[PET-MAD-S 1.6+D3(BJ) (machine-learned potential)] monoclinic Be2F3I in Cm: Hill shear modulus = 9.51 GPa, E_VRH = 23.34 GPa, Poisson's ratio (Hill) = 0.227